Simulation summary

Crystal & Symmetry & System & Method & Remark & Result \\
\hline
zinc-blende GaAs & F-43m & As on Ga's site next to interstitial H, charge -1 & DFT (r2SCAN) & such values missed their lab check; one k-point can split like atoms by about 0.3 eV & initial-state As 3d binding-energy shift from the perfect crystal (one atom 0.8 Å from the defect's centre) 0.09 eV; initial-state As 3d binding-energy shift from the perfect crystal (mean over 3 atoms 2.6 Å from the defect's centre) -0.34 eV; initial-state As 3d binding-energy shift from the perfect crystal (mean over 3 atoms 3.6 Å from the defect's centre) -0.16 eV; initial-state As 3d binding-energy shift from the perfect crystal (one atom 3.7 Å from the defect's centre) -0.86 eV \\
zinc-blende AlAs & F-43m & interstitial H, charge +1 & DFT (r2SCAN) & such values missed their lab check & initial-state As 3d binding-energy shift from the perfect crystal (one atom 1.5 Å from the defect's centre) 1.20 eV; initial-state As 3d binding-energy shift from the perfect crystal (mean over 3 atoms 3.2 Å from the defect's centre) 0.48 eV; initial-state As 3d binding-energy shift from the perfect crystal (mean over 6 atoms 4.2 Å from the defect's centre) 0.32 eV \\